First-principles data

Formula  Case  Method  Remark  Result
CuO(Me-amd) adsorbed on Cu(111)  Me-amd: N,N'-dimethylacetamidinate  rev-vdW-DF2  -  intra-adsorbate Cu–O bond length 1.83 angstrom
reaction Ru(acac)2* + O* → Ru(acac)* + CH3C(O)2CHC(CH3)O* on Ru(10-15)  acac: acetylacetonate  harmonic transition-state theory on RPBE//rev-vdW-DF2  a much lower path may exist  log10 of the forward reaction rate per site in s⁻¹ at unit coverages and 200 °C -14.3; log10 of the forward reaction rate per site in s⁻¹ at unit coverages and 300 °C -9.7; log10 of the forward reaction rate per site in s⁻¹ at unit coverages and 400 °C -6.4; log10 of the reverse reaction rate per site in s⁻¹ at unit coverages and 300 °C -0.7
amorphous Ga-Zn-O with Ga:Zn = 5:1  O atom (bonded to 2 Ga and 1 Zn; 2.71 Å from the defect) at interstitial H (charge -1; as H on metal; nearest metals Ga at 1.5 Å, Ga at 1.8 Å, Ga at 3.0 Å, Ga at 3.1 Å and Ga at 3.2 Å)  HSE06 on r2SCAN geometries  such values missed their lab check; a learned potential made the glass; usually not the lowest form at this charge  C_Q(¹⁷O) 5.12 MHz
O vacancy with added H near the amorphous Al2O3/amorphous InGaZnO4 interface  depth in a-InGaZnO4 = 0.2 Å, relative to interface 1  r²SCAN  one site in one model; one charge is only metastable; the glass itself may hold the carrier; the passivant doesn't stay bonded at the defect; its depth differs with its charge; the same calculation in HSE06 missed its lab check  ε(+3/+1) − E_VBM, a-InGaZnO4 1.65 eV